First-principles data

| Formula | Case | Functional | Remark | Result |
|---|---|---|---|---|
| TS of the ligand exchange SnCl2(g) + BBr3(g) → SnBrCl(g) + BBr2Cl(g) | step 1 of the 2-step singlet mechanism | ωB97X-D3(BJ) | - | magnitude of the imaginary frequency 144 cm-1; total Hirshfeld charge on the first reactant's atoms -0.09 e |
| TS of the ligand exchange RhF6(g) + Ga(CH3)3(g) → Rh(CH3)F5(g) + Ga(CH3)2F(g) | quartet path, step 1 of 2 | ωB97X-D3(BJ) | - | magnitude of the imaginary frequency 84 cm-1; F-Ga distance (additional bond between the two reactants) 2.11 Å; F-Ga Mayer bond order (additional bond between the two reactants) 0.26; total Hirshfeld charge on the first reactant's atoms -0.36 e; net spin population on the first reactant's atoms 2.01 |
| transition state of the gas-phase abstraction WH2Cp2 + O → WHCp2 + OH | triplet channel | ωB97X-D3(BJ) | - | magnitude of the imaginary frequency 1119 cm-1; W-O distance (additional bond between the two reactants) 1.89 Å; W-O Mayer bond order (additional bond between the two reactants) 1.40; total Hirshfeld charge on the first reactant's atoms 0.34 e; net spin population on the first reactant's atoms 1.39 |
| TS of the ligand exchange MoO2I2(g) + BCl3(g) → MoO2ClI(g) + BCl2I(g) | step 1 of the 2-step singlet mechanism | ωB97X-D3(BJ) | - | magnitude of the imaginary frequency 63 cm-1; total Hirshfeld charge on the first reactant's atoms 0.14 e |
| gas-phase protonolysis TS for GeH3I + HI → GeH2I2 + H2 | on the singlet potential energy surface | ωB97X-D3(BJ) | - | magnitude of the imaginary frequency 760 cm-1; Ge-H distance (additional bond between the two reactants) 1.89 Å; Ge-H Mayer bond order (additional bond between the two reactants) 0.23; total Hirshfeld charge on the first reactant's atoms 0.26 e |
| transition state of the gas-phase protolysis Ti(CH3)2Cp2 + HCl → Ti(CH3)Cp2Cl + CH4 | on the singlet potential energy surface | ωB97X-D3(BJ) | - | magnitude of the imaginary frequency 1039 cm-1; total Hirshfeld charge on the first reactant's atoms 0.26 e |
| the transition state of the gas-phase reaction CoCp2 + C6H5OH → Co(OC6H5)Cp + CpH | quartet path; second reactant: a molecular model of a phenolic hydroxyl; surface modeled: an oxidised carbon mask, or a resist | ωB97X-D3(BJ) | - | magnitude of the imaginary frequency 1126 cm-1; total Hirshfeld charge on the first reactant's atoms 0.12 e; net spin population on the first reactant's atoms 2.92 |
| TS of the gas-phase protonolysis VOCl3 + (CH3)3CNH2 → VO((CH3)3CNH)Cl2 + HCl | on the singlet potential energy surface | ωB97X-D3(BJ) | - | magnitude of the imaginary frequency 1014 cm-1; total Hirshfeld charge on the first reactant's atoms -0.23 e |
| first transition state in the aqueous cleavage of the In-O bond of In(OH)2(H2O)-OSn(OH)3 (a cluster model of an oxide of In, Ga, Zn or Sn, such as IGZO or ITO) by oxalic acid | 3 further explicit waters, etchant at 1 mol/L, a path on which the metal first binds the new group; at this point: In-O forms | B3LYP-D4/C-PCM | - | magnitude of the imaginary frequency 101 cm-1; angle between the forming bond and the bond to the leaving group 90 degrees |
| transition state of the gas-phase protolysis Ta((CH3)3CN)(N(CH3)2)3 + CH3OH → Ta((CH3)3CN)(N(CH3)2)2(CH3O) + HN(CH3)2 | on the singlet potential energy surface | ωB97X-D3(BJ) | - | magnitude of the imaginary frequency 555 cm-1; total Hirshfeld charge on the first reactant's atoms 0.04 e |
| the transition state of the gas-phase reaction Hf(N(CH3)2)3Cp + SiH(NH2)3 → HfH(N(CH3)2)3 + Si(NH2)3(cyclo[CHCHCHCHCH]) | singlet path; second reactant: a molecular model of a hydride on nitride; surface modeled: silicon nitride | ωB97X-D3(BJ) | another of the model's groups binds in the highest saddle, which may lie too low | magnitude of the imaginary frequency 81 cm-1; Hf-Si distance (additional bond between the two reactants) 3.02 Å; Hf-Si Mayer bond order (additional bond between the two reactants) 0.25; Hf-N distance (additional bond between the two reactants) 2.35 Å; Hf-N Mayer bond order (additional bond between the two reactants) 0.46; total Hirshfeld charge on the first reactant's atoms 0.02 e |
| transition state of the gas-phase protolysis Ti(N(CH3)2)3Cp + HCOOH → Ti(N(CH3)2)3(HCOO) + CpH | on the singlet potential energy surface | ωB97X-D3(BJ) | - | magnitude of the imaginary frequency 1430 cm-1; total Hirshfeld charge on the first reactant's atoms 0.05 e |
| gas-phase protonolysis TS for MoCl4 + CH3SH → Mo(CH3S)Cl3 + HCl | triplet channel | ωB97X-D3(BJ) | - | magnitude of the imaginary frequency 729 cm-1; total Hirshfeld charge on the first reactant's atoms -0.15 e; net spin population on the first reactant's atoms 1.96 |
| the transition state of the gas-phase oxidative addition IrH(CO)3 + CH3CH2I → IrH(C2H5)I(CO)3 | singlet path | ωB97X-D3(BJ) | - | magnitude of the imaginary frequency 520 cm-1; total Hirshfeld charge on the first reactant's atoms -0.06 e |
| transition state of the gas-phase abstraction SiH(N(CH3)2)3 + NH2 → Si(N(CH3)2)3 + NH3 | doublet PES | ωB97X-D3(BJ) | - | magnitude of the imaginary frequency 964 cm-1; total Hirshfeld charge on the first reactant's atoms 0.11 e; net spin population on the first reactant's atoms 0.38 |
| gas-phase protonolysis TS for HfFI3 + HF → HfF2I2 + HI | on the singlet potential energy surface | ωB97X-D3(BJ) | - | magnitude of the imaginary frequency 682 cm-1; total Hirshfeld charge on the first reactant's atoms 0.07 e |